DFT results

| crystal | case | theory | remark | result |
|---|---|---|---|---|
| amorphous-phase InGaZnO4 | O atom (bonded to 2 In, 1 Ga and 1 Zn; 3.60 Å from the defect) at an O vacancy holding one H (charge -1; as H on metal; the missing O was bonded to 1 In, 1 Ga and 1 Zn; nearest metals In at 1.8 Å, Zn at 1.9 Å, Ga at 2.1 Å, In at 2.7 Å and In at 3.5 Å) | HSE06 on r2SCAN geometries | such values missed their lab check; a learned potential made the glass; it may ionize in a larger cell; metals trap two of the electrons, and in HSE06 such forms are almost never as stable as charge +1 | NQCC C_Q for ¹⁷O 1.95 MHz |
| methylated amorphous SiO2 (a model of SiOCH), with 2.8 Si-CH3 and 1.4 OH per nm² | tricarbonyl(2,3-dimethylbutadiene)ruthenium adsorbed on a full inhibitor layer of (dimethylamino)trimethylsilane (bound by SiMe3(NMe2) + H* → SiC3H9* + C2H7N; 0.7 per nm²), 1.45 nm² cell, gas at 10 Pa | transition-state theory on HSE06-D3(BJ)//r2SCAN+rVV10 | not checked against measurements; one patch of a glass that a learned potential made; the slab may have a lower form; with estimated vibrations | log10 of the equilibrium fractional coverage of the molecular (non-dissociated) precursor state at 250 °C, ignoring its reactions -9.1 |